Computed values

Crystal; Space group; Case; Functional; Remark; Result
CaMg4Rh; Pmma; neutral vacant magnesium site (Va_Mg) (5-fold site), 24-atom host supercell; DFT-HSE06; -; density of states within about 0.4 eV of the Fermi level 0.431 states/eV per atom
La4As2TeS; Imma; neutral vacant lanthanum site (Va_La) (next to 3 As, 1 S and 2 Te), 32-atom host supercell; DFT-r2SCAN; -; density of states within about 0.4 eV of the Fermi level 0.321 states/eV per atom
Sc6ZnSe5; C2/m; neutral vacant scandium site (Va_Sc) (site 2 of 2), relative to the pure elements, supercell of 36 atoms; DFT-HSE06; doubtful: it includes the strain energy of another functional's geometry; defect formation energy 1.53 eV
Ru2Rh3Pt4; C2/m; (100) surface, 10.9 Å film; optB88-vdW; doubtful: it includes the strain energy of another functional's geometry; surface energy 2.90 J/m²
BiSeI; P21/m; -; rVV10; -; bulk modulus 20 GPa
Ba2In3Bi2; -; slab model of the (100) surface, slab thickness of about 12 Å, indexed in the ordered cell, Bi atoms nearest the surface replaced with Sb; DFT-PBEsol; -; work function 3.37 eV
(010)-oriented SrCa4O5 surface; C2/m; d_slab = 6.8 Å; r2SCAN+D3(BJ)-ATM; -; surface energy 1.66 J/m²
Hg2AsCl2; C2/m; neutral vacant arsenic site (Va_As) (site 2 of 2), 40-atom host supercell; DFT-HSE06; doubtful; "computed widest gap near the Fermi level 1.350 eV; net spin moment of the cell 1 μB"
Y6ScAlN8; R-3m; neutral vacant yttrium site (Va_Y) (site 1 of 3), 48-atom host supercell; TM; doubtful: the moment doesn't fit the electron count, so bands are partly filled on this k-mesh; "net spin moment of the cell 2.123 μB; largest spin moment on one atom 0.250 μB"
Ba3FeO4; R-3c; Ga substituting for Fe, 1 in 4; r2SCAN+rVV10; -; "computed widest gap near the Fermi level 1.431 eV; computed gap between filled and empty levels 0.000 eV"
(11-20)-oriented KIrS2 surface; P-3m1; d_slab = 7.3 Å; r2SCAN+SOC; doubtful: it includes the strain energy of another functional's geometry; surface energy 0.91 J/m²
TaCoCuAl; P4mm; -; MACE-MPA-0 (machine-learned potential); without LO-TO splitting; top optical phonon 313 cm⁻¹